DFT results

| Compound | Case | Theory | Remark | O 1s BE shift (initial state only) vs. mean O BE of the defect-free film [eV] | Initial-state ΔBE(O 1s) vs. the same atom without the defect [eV] |
|---|---|---|---|---|---|
| glassy InGaZnO4 | O atom (bonded to 1 In and 2 Zn; 1.62 Å from the defect) at an O vacancy holding two H (charge +2; as one H on metal and a hydroxyl; the missing O was bonded to 1 In, 1 Ga and 1 Zn; nearest metals Ga at 1.8 Å, In at 2.4 Å, Zn at 2.5 Å, Zn at 3.0 Å and Ga at 3.6 Å) | r2SCAN | not checked against measurements; a learned potential made the glass; without the cell's charged background, about 0.2 eV higher per unit of positive charge; with the core hole its sign may differ | 0.40 | 0.71 |